Calculated properties

According to r2SCAN+rVV10, monoclinic sodium hydrogen selenide in P21/m has a computed E_gap of 3.23 eV.
According to r²SCAN, trigonal LaFeN2 in P3121 has a DOS effective mass of electrons m_de of 2.74 m0, an electron effective mass in the lightest direction of 2.33 m0, a largest principal value of the conduction-band effective mass tensor of 6.53 m0, an energy separation to the next conduction band at the CBM of 0.15 eV, a hole density-of-states effective mass of 7.83 m0 and a smallest principal effective mass of holes of 3.85 m0.